{"compound": "TiN(111), with a full layer of F in the places of the next N", "method": "PBEsol ΔSCF on r2SCAN+rVV10 geometries", "remark": "its lab check passed, but had no case like this; an idealized termination", "N 1s XPS binding energy in the bulk interior, Fermi-level referenced and calibrated to a single measured line [eV]": 397.43}
{"compound": "low-cristobalite SiO2(101) with 4.9 single silanol groups per square nanometre", "system": "reaction O-H* + SiPh(OMe)3 → O-Si(OMe)3* + C6H6 (first ligand exchange), lateral cell area of 1.63 nm²", "method": "RPBE//r2SCAN+rVV10", "remark": "not checked against measurements", "precursor-state adsorption energy before reaction (negative = bound) [eV]": 0.10, "E_rxn (separated products vs. separated reactants) [eV]": -1.29, "reaction energy from separated reactants to adsorbed products, before desorption [eV]": -0.65, "E_des of the gaseous product [eV]": -0.64}
{"compound": "gas-phase dissociative electron attachment e⁻ + MoO2(OiPr) → MoO(OiPr)⁻ + O", "method": "ωB97M-V//ωB97X-D3(BJ)", "remark": "not checked against measurements", "reaction threshold energy from thermochemistry at 0 K [eV]": 5.15}
{"compound": "a-InGaZnO (In:Ga:Zn = 1:1:2)", "system": "Zn atom (bonded to 4 O; 3.07 Å from the defect) at interstitial H (charge -1; as H on metal; nearest metals Zn at 1.7 Å, Zn at 1.8 Å, Ga at 2.2 Å, Zn at 2.9 Å and Zn at 3.1 Å)", "method": "LAK on r2SCAN geometries", "remark": "such values missed their lab check; a learned potential made the glass; usually not the lowest form at this charge; includes a lasting rearrangement of the glass", "⁶⁷Zn quadrupolar coupling constant C_Q [MHz]": 24.1}
{"compound": "RhBi2", "space_group": "P21/c", "system": "r2SCAN structure, axes b < a < c", "method": "HSE06", "ρλ product (constant mean free path, from the direction-averaged conductivity) [×10⁻¹⁶ Ω m²]": 63.3}
{"compound": "clean Rh(111)", "system": "reaction BuSH → SBu* + H* (by S-H scission; BuSH = butanethiol), slab cell with a surface area of 0.99 nm²", "method": "r2SCAN+rVV10", "remark": "this method missed its lab check on barriers; r2SCAN+rVV10's magnetism here may be an artefact", "Ea from the adsorbed state [eV]": 0.18, "transition-state energy relative to the separated reactants [eV]": -1.78}
{"compound": "a vacancy of O at the 180° domain wall on (010) in polar orthorhombic (Pca21) Hf0.5Zr0.5O2", "system": "with the tetragonal pattern kept and the polar layers in register, cations ordered in planes that alternate along c, charge +2, defect at (0.25, 0.25, 0.25) of the non-polar parent's cell, 4-fold O site, one defect per 53 Å² of wall", "method": "PBEsol on r2SCAN+rVV10 geometries", "remark": "not checked against measurements; the wall slides freely from some places; uncorrected for its images' field, which can attract the wall", "defect–wall interaction energy, with attraction counted as positive [eV]": 0.737}
{"compound": "In-Zn-O in the amorphous phase (In:Zn at. ratio 2:1)", "system": "In atom (bonded to 6 O at 2.14 to 2.21 Å), quenched, defect-free, sample ID 1", "method": "r2SCAN", "remark": "such values missed their lab check, which had only other elements; a learned potential made the glass", "¹¹⁵In nuclear quadrupole coupling constant (C_Q) [MHz]": -82, "EFG asymmetry parameter η": 0.18}
{"compound": "clean Ru(0001)", "system": "C atom (in C2H6Al; bonded to 3 H and Al) of the adsorbed product of the step AlMe3 → AlMe2* + Me*, surface coverage 0.99 nm⁻²", "method": "RPBE ΔSCF on r2SCAN+rVV10 geometries", "remark": "its lab check passed, but had no case like this; the product may have lower forms", "C 1s binding energy (referenced to the Fermi level, calibrated to one measured line) [eV]": 283.47}
{"compound": "the reaction CH2CH* → C2H2* + H* on Al/Ni-terminated NiAl(110)", "method": "rev-vdW-DF2", "remark": "this method missed its lab check", "activation barrier relative to the adsorbed reactant [eV]": 0.55}
{"compound": "polar orthorhombic HfO2", "space_group": "#29", "system": "Cu interstitial", "method": "DD-RSH-CAM", "remark": "a lower state may be missing; the carriers may be the host's own; a charge may not be stable; a further charge may be stable; this method missed its lab check", "most positive stable charge [e]": 3}
{"compound": "In-Ga-O in the amorphous phase (In:Ga at. ratio 1:2)", "system": "Ga atom (bonded to 5 O at 1.85 to 2.16 Å), quenched, defect-free, sample ID 1", "method": "r2SCAN with semicore states", "remark": "such values missed their lab check; a learned potential made the glass; the sign means little, as η is near 1", "⁷¹Ga NMR quadrupolar coupling parameter C_Q [MHz]": -15.7}